Calculated properties

HSE gives a (110)-oriented tetragonal RhCo4 surface in I4/mmm, No. 139 (film thickness 3.6 Å) a theoretical electronic band gap of 0.00 eV.

GGA-PBEsol gives cubic In3Sn in Pm-3m, No. 221 a theoretical electronic band gap of 0.00 eV. Experiment gives In3Sn (I4/mmm) a band gap of 0 eV (a metal, no gap).

r²SCAN gives SrCa3Se4 in Pm-3m a theoretical electronic band gap of 2.55 eV.

DD-RSH-CAM predicts that trigonal Al4Se3SCl4 in P3m1, No. 156 has a theoretical electronic band gap of 5.69 eV.

r2SCAN+rVV10 gives trigonal SrSn2Ge2 in P-3m1, No. 164 a theoretical electronic band gap of 0.00 eV.

GGA-PBEsol predicts that tetragonal LaAuN in P4/nmm, No. 129 has a theoretical electronic band gap of 0.00 eV.

rev-vdW-DF2 gives monoclinic SnHfBr6 in C2/m, No. 12 a theoretical electronic band gap of 2.33 eV.

HSE predicts that tetragonal BaPdZnSb2 in P4/nmm, No. 129 has a theoretical electronic band gap of 0.00 eV.

GW (G0W0@PBEsol) predicts that a slab cut parallel to the (001) plane of caesium borohydride (CsBH4) (approximately 14 Å thick, indexed in the unit cell of the ordered structure) (remark: doubtful) has a theoretical electronic band gap of 8.56 eV.

HSE gives a (001)-oriented monoclinic Y2PbTe4 surface in C2/m, No. 12 (film thickness 13.6 Å) a theoretical electronic band gap of 0.88 eV.

HSE predicts that CdO in P63/mmc has a theoretical electronic band gap of 1.11 eV. Experiment gives CdO (Fm-3m) an optical gap of 2.5 eV.

CAM-B3LYP gives Sc2TeSeCl2 in C2/c a theoretical electronic band gap of 4.46 eV.

HSEsol gives tetragonal Y2Ge3N4O3 in P-42_1m, No. 113 a theoretical electronic band gap of 3.69 eV.

HSE gives tetragonal Ti2Ge in I4/mmm, No. 139 a theoretical electronic band gap of 0.00 eV.

SCAN predicts that monoclinic Mg4SnSe2STe2 in Pm, No. 6 has a theoretical electronic band gap of 0.85 eV.

optB88-vdW gives orthorhombic Nb3VAu2 in Amm2, No. 38 a theoretical electronic band gap of 0.00 eV.

HISS gives the (101) surface of Ru2CoAl3 in P4/mmm (5.6 Å film) a theoretical electronic band gap of 0.00 eV.

MGGAC predicts that a (110)-oriented tetragonal NbRhAu surface in I4mm, No. 107 (film thickness 7.1 Å) has a theoretical electronic band gap of 0.00 eV.

PBEsol+SOC predicts that rhombohedral SrCrF6 in R-3m, No. 166 has a theoretical electronic band gap of 0.00 eV.

RS-DDH predicts that A-type lanthana has a theoretical electronic band gap of 5.83 eV. Measurements on La2O3 (P-3m1) find a band gap of 6.0 eV (indirect, approximate).

optB86b-vdW gives a (001)-oriented monoclinic AuAsTe surface in C2/m, No. 12 (film thickness 11.8 Å) a theoretical electronic band gap of 0.00 eV.

GGA-PBEsol gives BeCd4S5 in I-4 a theoretical electronic band gap of 1.49 eV.

r2SCAN0 predicts that orthorhombic Ga3As2N in Cmc2_1, No. 36 has a theoretical electronic band gap of 2.46 eV.

HSE predicts that a (001)-oriented cubic Co4InO8 surface in F-43m, No. 216 (film thickness 12.2 Å) (remark: doubtful: differences from other cells or methods may come from unequal k-meshes, smearings or other settings) has a theoretical electronic band gap of 1.37 eV.